Simulation summary

HSE06+D3 predicts that monoclinic Cr1 H2 O4 V1 in C2/m, #12 (temperature: 300) has a share of the heat-carrying phonons' scattering that is by four-phonon collisions at 300 K by the Boltzmann equation in HSE06 of 5.8 % and a free path beyond which half of the heat is carried at 300 K by the Boltzmann equation in HSE06 of 113.8 nm. HSE06 gives α-MnTe in P6_3/mmc, #194 (temperature: 300) a share of the heat-carrying phonons' scattering that is by four-phonon collisions at 300 K by the Boltzmann equation in HSE06 of 13.5 % and a free path beyond which half of the heat is carried at 300 K by the Boltzmann equation in HSE06 of 6.0 nm. HSE06 gives WBO3 in R-3c (temperature: 300, grain: 20) a share of the heat-carrying phonons' scattering that is by four-phonon collisions at 300 K by the Boltzmann equation in HSE06 of 3.0 % and a free path beyond which half of the heat is carried at 300 K by the Boltzmann equation in HSE06 of 75.0 nm. HSE06 gives monoclinic Cr1 Li1 Ni1 O8 P2 in Cm, #8 (temperature: 300) a share of the heat-carrying phonons' scattering that is by four-phonon collisions at 300 K by the Boltzmann equation in HSE06 of 6.7 % and a free path beyond which half of the heat is carried at 300 K by the Boltzmann equation in HSE06 of 36.9 nm. HSE06 predicts that tetragonal Cu2 O4 Si1 in I4_1/amd, #141 (temperature: 300) has a share of the heat-carrying phonons' scattering that is by four-phonon collisions at 300 K by the Boltzmann equation in HSE06 of 6.7 % and a free path beyond which half of the heat is carried at 300 K by the Boltzmann equation in HSE06 of 38.0 nm. HSE06 predicts that tetragonal O6 Ta1 V2 in P4_1, #76 (temperature: 300) has a share of the heat-carrying phonons' scattering that is by four-phonon collisions at 300 K by the Boltzmann equation in HSE06 of 6.4 % and a free path beyond which half of the heat is carried at 300 K by the Boltzmann equation in HSE06 of 25.9 nm. HSE06 gives orthorhombic Ba2 Cu1 O6 W1 in Cmc2_1, #36 (temperature: 300) a share of the heat-carrying phonons' scattering that is by four-phonon collisions at 300 K by the Boltzmann equation in HSE06 of 7.4 % and a free path beyond which half of the heat is carried at 300 K by the Boltzmann equation in HSE06 of 14.1 nm. HSE06 gives Mg4VO5 in P-3m1 (temperature: 300) a share of the heat-carrying phonons' scattering that is by four-phonon collisions at 300 K by the Boltzmann equation in HSE06 of 11.2 %, a free path beyond which half of the heat is carried at 300 K by the Boltzmann equation in HSE06 of 20.6 nm and a rise in the lattice thermal conductivity in HSE06 at 300 K with one isotope of each element of 8.7 %. HSE06 predicts that rhombohedral B1 O3 Ru1 in R-3c, #167 (temperature: 300) has a share of the heat-carrying phonons' scattering that is by four-phonon collisions at 300 K by the Boltzmann equation in HSE06 of 2.0 %, a free path beyond which half of the heat is carried at 300 K by the Boltzmann equation in HSE06 of 121.2 nm and a rise in the lattice thermal conductivity in HSE06 at 300 K with one isotope of each element of 6.2 %. HSE06 predicts that gamma-Ni2SiO4 (temperature: 300) has a share of the heat-carrying phonons' scattering that is by four-phonon collisions at 300 K by the Boltzmann equation in HSE06 of 2.9 % and a free path beyond which half of the heat is carried at 300 K by the Boltzmann equation in HSE06 of 115.4 nm. HSE06 predicts that orthorhombic Cu1 O4 Pd3 in Pmna, #53 (temperature: 300) has a share of the heat-carrying phonons' scattering that is by four-phonon collisions at 300 K by the Boltzmann equation in HSE06 of 7.0 %, a free path beyond which half of the heat is carried at 300 K by the Boltzmann equation in HSE06 of 201.8 nm and a rise in the lattice thermal conductivity in HSE06 at 300 K with one isotope of each element of 9.3 %. HSE06 predicts that GaCrO3 in R3c (temperature: 300) has a share of the heat-carrying phonons' scattering that is by four-phonon collisions at 300 K by the Boltzmann equation in HSE06 of 4.5 % and a free path beyond which half of the heat is carried at 300 K by the Boltzmann equation in HSE06 of 90.9 nm. HSE06 predicts that SnGe2Si5 in R-3m (temperature: 300) has a share of the heat-carrying phonons' scattering that is by four-phonon collisions at 300 K by the Boltzmann equation in HSE06 of 9.5 % and a free path beyond which half of the heat is carried at 300 K by the Boltzmann equation in HSE06 of 122.1 nm. HSE06 gives orthorhombic Ni1 O4 Pd3 in Pnnm, #58 (temperature: 300) a share of the heat-carrying phonons' scattering that is by four-phonon collisions at 300 K by the Boltzmann equation in HSE06 of 11.4 %, a free path beyond which half of the heat is carried at 300 K by the Boltzmann equation in HSE06 of 212.2 nm and a rise in the lattice thermal conductivity in HSE06 at 300 K with one isotope of each element of 8.9 %. HSE06 predicts that cubic Mg3 O4 V1 in Pm-3m, #221 (temperature: 300) has a share of the heat-carrying phonons' scattering that is by four-phonon collisions at 300 K by the Boltzmann equation in HSE06 of 7.4 % and a free path beyond which half of the heat is carried at 300 K by the Boltzmann equation in HSE06 of 95.0 nm.